Relaxed structures from a DFT study of these cases:
- solid Hf(C8H16NO)4 (C8H16NO has SMILES CC(C)N=C([O-])C(C)(C)C); molecular crystal, hypothetical packing copied from the Zr analogue
- gaseous Hf(C8H16NO)4 (C8H16NO has SMILES CC(C)N=C([O-])C(C)(C)C); hypothetical packing copied from the Zr analogue

They can include metastable forms, forms that only their symmetry keeps from distorting, and reference structures, such as a clean host or a free molecule. Many lattices were held, and may come from another functional.

The crystal (Hf(C8H16NO)4), relaxed in rev-vdW-DF2 with the lattice free:
{"group": "Cc", "cell": {"a": 20.0, "b": 14.969, "c": 12.096, "beta": 99.18}, "sites": [["C", "4a", 0.0149, 0.2867, 0.9121], ["C", "4a", 0.069, 0.493, 0.3263], ["C", "4a", 0.0775, 0.3809, 0.6905], ["C", "4a", 0.0808, 0.29, 0.8629], ["C", "4a", 0.1108, 0.4676, 0.7411], ["C", "4a", 0.1124, 0.4632, 0.1475], ["C", "4a", 0.121, 0.2035, 0.8875], ["C", "4a", 0.1213, 0.1287, 0.5946], ["C", "4a", 0.1416, 0.2367, 0.3472], ["C", "4a", 0.1544, 0.0193, 0.1839], ["C", "4a", 0.1715, 0.2344, 0.4718], ["C", "4a", 0.1772, 0.0572, 0.6138], ["C", "4a", 0.1848, 0.4507, 0.7967], ["C", "4a", 0.1915, 0.0167, 0.5027], ["C", "4a", 0.1977, 0.3262, 0.5144], ["C", "4a", 0.242, 0.0986, 0.6801], ["C", "4a", 0.2721, 0.2758, 0.1102], ["C", "4a", 0.3241, 0.1885, 0.2845], ["C", "4a", 0.3331, 0.2673, 0.2055], ["C", "4a", 0.3373, 0.3536, 0.275], ["C", "4a", 0.3594, 0.313, 0.7165], ["C", "4a", 0.3678, 0.0971, 0.9319], ["C", "4a", 0.3758, 0.1107, 0.0585], ["C", "4a", 0.3877, 0.4649, 0.991], ["C", "4a", 0.399, 0.2559, 0.1564], ["C", "4a", 0.4085, 0.0283, 0.1191], ["C", "4a", 0.4355, 0.2894, 0.7367], ["C", "4a", 0.4396, 0.4419, 0.9151], ["C", "4a", 0.4428, 0.1963, 0.6866], ["C", "4a", 0.4644, 0.287, 0.8624], ["C", "4a", 0.4756, 0.3562, 0.6757], ["C", "4a", 0.4991, 0.4927, 0.4298], ["H", "4a", 0.0159, 0.483, 0.2878], ["H", "4a", 0.0246, 0.0076, 0.0173], ["H", "4a", 0.0261, 0.2763, 0.0033], ["H", "4a", 0.0293, 0.1634, 0.1853], ["H", "4a", 0.036, 0.0121, 0.3754], ["H", "4a", 0.0611, 0.4478, 0.1036], ["H", "4a", 0.0697, 0.4654, 0.9011], ["H", "4a", 0.0893, 0.4272, 0.3547], ["H", "4a", 0.0931, 0.147, 0.8439], ["H", "4a", 0.0962, 0.2792, 0.334], ["H", "4a", 0.1097, 0.0539, 0.1387], ["H", "4a", 0.1116, 0.345, 0.9046], ["H", "4a", 0.127, 0.169, 0.3166], ["H", "4a", 0.1302, 0.1902, 0.9784], ["H", "4a", 0.1352, 0.4009, 0.185], ["H", "4a", 0.1413, 0.0054, 0.7633], ["H", "4a", 0.1427, 0.4868, 0.0849], ["H", "4a", 0.1449, 0.0105, 0.9538], ["H", "4a", 0.1566, 0.3756, 0.502], ["H", "4a", 0.1705, 0.2085, 0.8585], ["H", "4a", 0.1787, 0.2634, 0.2974], ["H", "4a", 0.1898, 0.4007, 0.8641], ["H", "4a", 0.1959, 0.0682, 0.2026], ["H", "4a", 0.2066, 0.4861, 0.3334], ["H", "4a", 0.2137, 0.0643, 0.4496], ["H", "4a", 0.215, 0.1884, 0.4831], ["H", "4a", 0.2158, 0.4285, 0.7343], ["H", "4a", 0.2176, 0.323, 0.6045], ["H", "4a", 0.2253, 0.2857, 0.1461], ["H", "4a", 0.2276, 0.0391, 0.0216], ["H", "4a", 0.232, 0.1262, 0.7603], ["H", "4a", 0.2389, 0.3484, 0.4701], ["H", "4a", 0.2632, 0.1522, 0.6342], ["H", "4a", 0.2646, 0.2168, 0.0555], ["H", "4a", 0.2783, 0.3342, 0.0575], ["H", "4a", 0.2801, 0.2016, 0.3266], ["H", "4a", 0.2811, 0.0464, 0.6992], ["H", "4a", 0.2894, 0.363, 0.3077], ["H", "4a", 0.3156, 0.1242, 0.2408], ["H", "4a", 0.3247, 0.1179, 0.0806], ["H", "4a", 0.3308, 0.2693, 0.7654], ["H", "4a", 0.3359, 0.038, 0.9075], ["H", "4a", 0.3394, 0.3028, 0.627], ["H", "4a", 0.3435, 0.4202, 0.9731], ["H", "4a", 0.3435, 0.1556, 0.8869], ["H", "4a", 0.3457, 0.4125, 0.2245], ["H", "4a", 0.3488, 0.3826, 0.7367], ["H", "4a", 0.369, 0.1816, 0.3498], ["H", "4a", 0.3699, 0.4658, 0.477], ["H", "4a", 0.3775, 0.0313, 0.5938], ["H", "4a", 0.3789, 0.3506, 0.3464], ["H", "4a", 0.4103, 0.4565, 0.0795], ["H", "4a", 0.4135, 0.0356, 0.2107], ["H", "4a", 0.4143, 0.4476, 0.8277], ["H", "4a", 0.4151, 0.1457, 0.7269], ["H", "4a", 0.4176, 0.0876, 0.9062], ["H", "4a", 0.4221, 0.1978, 0.5964], ["H", "4a", 0.4551, 0.3554, 0.5856], ["H", "4a", 0.4593, 0.018, 0.097], ["H", "4a", 0.4731, 0.4253, 0.7055], ["H", "4a", 0.4816, 0.4247, 0.4054], ["H", "4a", 0.4829, 0.2685, 0.374], ["H", "4a", 0.4864, 0.1503, 0.396], ["H", "4a", 0.4961, 0.1751, 0.6963], ["Hf", "4a", 0.0164, 0.2415, 0.5774], ["N", "4a", 0.0663, 0.306, 0.742], ["N", "4a", 0.1199, 0.2031, 0.5357], ["N", "4a", 0.4158, 0.1907, 0.0928], ["N", "4a", 0.4644, 0.3506, 0.9376], ["O", "4a", 0.0563, 0.3786, 0.5824], ["O", "4a", 0.0679, 0.1178, 0.6429], ["O", "4a", 0.4455, 0.3176, 0.1781], ["O", "4a", 0.4933, 0.213, 0.9033]]}

A free molecule (32 C, 64 H, 1 Hf, 4 N and 4 O atoms), relaxed in rev-vdW-DF2:
105
pbc="F F F"
H -1.364 2.747 -1.914
H -2.58 2.911 -3.223
H -1.091 1.962 -3.487
H -4.445 1.995 -1.761
H -4.202 0.465 -0.869
H -3.266 1.92 -0.418
H -3.964 -1.52 0.772
H -3.831 -3.065 1.663
H -2.679 -2.689 0.348
H -0.665 -3.009 1.89
H -1.83 -3.481 3.171
H -0.637 -2.186 3.467
H 0.618 3.032 1.869
H 1.75 3.52 3.173
H 0.55 2.228 3.455
H 2.67 2.693 0.383
H 3.944 1.53 0.853
H 3.789 3.086 1.721
H 1.179 -2.005 -3.435
H 1.411 -2.77 -1.845
H 2.66 -2.95 -3.121
H 4.222 -0.475 -0.757
H 4.488 -2.016 -1.624
H 3.275 -1.925 -0.312
H -2.353 -4.202 -3.393
H -2.098 -3.958 -1.642
H -0.757 -3.692 -2.771
H -0.795 -1.727 -4.382
H -2.36 -2.33 -4.981
H -2.195 -0.634 -4.467
H -4.234 -1.062 -2.831
H -4.101 -2.363 -1.624
H -4.281 -2.76 -3.349
H -1.735 3.37 2.741
H -3.422 3.455 3.325
H -3.073 3.289 1.581
H -2.387 0.042 4.413
H -2.99 1.638 4.918
H -1.309 1.455 4.357
H -4.919 1.571 3.24
H -4.429 -0.058 2.728
H -4.604 1.237 1.521
H 3.032 -3.269 1.698
H 1.664 -3.336 2.825
H 3.337 -3.414 3.452
H 4.564 -1.218 1.652
H 4.835 -1.53 3.382
H 4.359 0.092 2.838
H 2.275 0.013 4.472
H 2.864 -1.577 5.012
H 1.199 -1.401 4.406
H 4.365 2.719 -3.273
H 4.304 1.027 -2.736
H 4.141 2.343 -1.549
H 2.307 0.579 -4.418
H 0.905 1.673 -4.381
H 2.485 2.269 -4.948
H 0.827 3.658 -2.796
H 2.439 4.16 -3.384
H 2.14 3.937 -1.637
H -3.045 0.486 -3.112
H -2.893 -1.253 3.041
H 2.816 1.291 3.098
H 3.123 -0.523 -3.028
O -0.696 -1.826 -0.99
O -1.161 1.586 0.969
O 1.136 -1.574 1.017
O 0.722 1.814 -0.995
N -1.64 0.063 -1.595
N -1.607 -0.483 1.556
N 1.567 0.502 1.59
N 1.68 -0.082 -1.552
C -1.86 2.228 -2.746
C -3.695 1.36 -1.262
C -3.256 -2.259 1.18
C -1.296 -2.636 2.708
C 1.228 2.669 2.708
C 3.226 2.273 1.234
C 1.928 -2.261 -2.67
C 3.726 -1.375 -1.151
C -1.841 -3.579 -2.642
C -1.885 -1.664 -4.242
C -3.813 -2.057 -2.641
C -2.752 2.985 2.588
C -2.344 1.117 4.192
C -4.271 1.012 2.545
C 2.685 -2.953 2.693
C 4.205 -0.98 2.664
C 2.238 -1.065 4.264
C 3.878 2.025 -2.569
C 1.992 1.612 -4.214
C 1.908 3.547 -2.638
C -2.581 0.977 -2.242
C -2.299 -1.608 2.184
C 2.243 1.635 2.222
C 2.636 -1.004 -2.164
C -2.281 -2.116 -2.82
C -2.809 1.458 2.76
C 2.739 -1.424 2.848
C 2.352 2.082 -2.788
C -1.553 -1.24 -1.784
C -1.858 0.799 1.744
C 1.814 -0.777 1.8
C 1.598 1.218 -1.76
Hf 0 0 0
